Simulation summary

r2SCAN predicts that interstitial H near the interface of nitrided SiO2 on Si0.75Ge0.25(110) strained to Si (distance to interface 2 = 5.1 Å, in a-SiO2, CN(O) = 1 at q = +1, CN(Si) = 1 at q = -1) (remark: one site in one model; shallow levels aren't counted; its depth differs with its charge) has a stable charge with the Fermi level at the VBM of Si0.75Ge0.25 of 1 e and a stable charge with the Fermi level at the CBM of Si0.75Ge0.25 of -1 e.